Simulation summary

r²SCAN run on cubic Ni2Pd [Fd-3m] finished: magnetization M = 0.53 μB/atom
r²SCAN run on tetragonal Ti2V2Pd [I4/mmm] finished: magnetization M = 0.00 μB/atom